Computed values

Al$_3$Co$_4$Nb (space group I4/mmm), +2% biaxial (001) strain at constant perpendicular cell length / r2SCAN / average nearest-neighbor distance 2.528 Å / distance from niobium to the closest atom in its first coordination shell 2.558 Å / largest Nb–ligand distance in the first coordination shell 2.558 Å
Co$_2$IrTi$_3$ (space group P$\bar{3}$m1) / OFR2 / DOS near E$_F$ (about ±0.4 eV) 0.678 states/eV per atom / spin polarization around the Fermi energy 48.28 % / largest local magnetic moment (spin contribution) 1.325 μ_B
SnAu$_2$Mn (space group Fm$\bar{3}$m), -0.75% [111] uniaxial strain / PBEsol / atomic orbital magnetic moment (most magnetic element) -0.007 μ_B / strain energy E$_s$ 0.301 meV/atom / axial stress under uniaxial loading (tensile positive) -0.685 GPa
YGa2Sb (space group P4/mmm) / HSE06 / calculated E$_{gap}$ 0.0 eV